Simulation summary

compound, space group, functional, result, measured
C₃S₂Cl₄, "Cmcm, No. 63", "a learned potential, harmonic, on a structure that the potential relaxed and DFT didn't", "lowest optical phonon at Γ (negative if imaginary) by a learned potential 12 cm⁻¹; highest phonon at Γ without the LO shift by a learned potential 1436 cm⁻¹; lowest phonon among the waves that double the cell (negative if imaginary) by a learned potential -21 cm⁻¹; most imaginary phonon (negative, or 0 if there is none) by a learned potential -21 cm⁻¹; top of the phonon spectrum by a learned potential 1436 cm⁻¹", -
NaGa2H7, C2, r2SCAN meta-GGA, density 1.96 g/cm³; energy above competing phases 53 meV/atom; cohesive energy 2.36 eV/atom, -
CaSnAs₂, "I4̄2d, No. 122", DFT (PBE), density 4.14 g/cm³; energy above competing phases 128 meV/atom; cohesive energy 3.24 eV/atom, -
KVF3, P63/mmc, r2SCAN meta-GGA, net magnetic moment 0.00 μB per atom, -
K₂BeS₂, "P2₁/c, No. 14", r2SCAN meta-GGA, formation energy -1.32 eV per atom, -
FeAl3O6, R3, r2SCAN meta-GGA, density 4.34 g/cm³; energy above competing phases 42 meV/atom; cohesive energy 6.11 eV/atom, -
Be₂CdAs₂, "P3̄m1, No. 164", r2SCAN meta-GGA, formation energy -0.14 eV per atom, -
LiClO4·H2O, P1, r2SCAN+rVV10, volume 11.9 Å³ per atom, -
V₄IrPtB₄, "Immm, No. 71", r2SCAN meta-GGA, density 10.28 g/cm³; energy above competing phases 70 meV/atom; cohesive energy 6.35 eV/atom; states at Fermi level 0.71 per eV per atom, -
FeAsO4, P3121, r2SCAN meta-GGA, density 3.64 g/cm³; energy above competing phases 18 meV/atom; cohesive energy 4.59 eV/atom, "FeAsO4 (monoclinic, P21/c): density = 4.32 g/cm³ (single crystal, specific gravity)"
PbCu₂Mn₂Fe₂S₇, "C2, No. 5", r2SCAN meta-GGA, formation energy -0.66 eV per atom, -
TlFe3Te3, P63/m, r2SCAN+rVV10, density 7.86 g/cm³; energy above competing phases 37 meV/atom; cohesive energy 3.63 eV/atom; states at Fermi level 0.65 per eV per atom, -